DFT results

formula; space group; theory; remark; formation energy per atom [eV/atom]
Cu₂Sn₂Ca₃As₄; P3̄m1; vdW-DF-cx; doubtful: it includes the strain energy of another functional's geometry; -0.70
NbTa₂N₃; P6₃/mmc; BEEF-vdW; -; -0.88
GaAl₆P₃As₄; R3m; optB88-vdW; doubtful: it includes the strain energy of another functional's geometry; -0.62
AgSrSb; P6̄m2; RPA@r²SCAN; -; -0.77
SrGe₅Te₆; C2/m; rev-vdW-DF2; doubtful: it includes the strain energy of another functional's geometry; -0.35
Zn₃Pd₂Nb; P4mm; DFT-HSE06; -; -0.41
H2Pb2Se2BrCl; Cm; DFT (LDA); doubtful: it includes the strain energy of another functional's geometry; -0.57
La₂CaTe₃; P3̄m1; SevenNet-l3i5 (machine-learned potential); -; -1.60
AgPdTi₄; Cmmm; DFT-r2SCAN; -; -0.24
HfCdAg₂Se₂Te₂; Fmm2; MACE-MPA-0 (machine-learned potential); -; -0.47
GaSrB₂O₆; R3̄; DFT (LDA); -; -2.60
Mg₂Ti; P6/mmm; DFT-HSE06; -; 0.31
ZnTi₃; Pm3̄n; DFT-r2SCAN; -; -0.13
NiLiMg₂; P4/mmm; RPA@r²SCAN; -; -0.04
Ni₂Nb₃Ta; Fmm2; MACE-MPA-0 (machine-learned potential); -; -0.20
Zn₃CdSeS₃; Amm2; r²SCAN+SOC; -; -0.88
PtBa₄; P2/m; DFT-PBEsol; -; -0.40
ScLu₃Se₃O₄; Amm2; rev-vdW-DF2; doubtful: it includes the strain energy of another functional's geometry; -2.88
SnAlMo₄C₂; P6̄m2; PET-OMAD-S (machine-learned potential); -; -0.12
Zr₂N; Pnnm; DFT-HSE06; doubtful: it includes the strain energy of another functional's geometry; -1.35
VNb₂C₃; P4/mmm; r²SCAN+SOC; -; -0.60
GaAl₃W₄Zr₄; Amm2; DFT-r2SCAN; -; -0.29
GaKTe₂; I4̄2d; BEEF-vdW; -; -0.69
Hg₃Sn₂Se₂Te₃; R3m; AM05; doubtful: it includes the strain energy of another functional's geometry; -0.17
PdV; P4/mmm; DFT-PBEsol; -; -0.22
Cs2PbCl5Br; I4mm; DFT-PBEsol; -; -1.39
Sb₂Ga₂Al₃As₇; R3m; DFT-PBEsol; -; -0.11
Ra₄AsP₃H₄; R3m; DFT-PBEsol; -; -0.66
Sn₂Sc₂La₂N; I4/mmm; MS-PBEl; -; -1.14
fluorite-type Sn₂Pt; Fm3̄m; MS-B86bl; -; -0.52
ZrCaB₄; P6/mmm; PET-OMat-S (machine-learned potential); -; -0.59
CSi₅; C2/m; DFT-r2SCAN; -; 0.15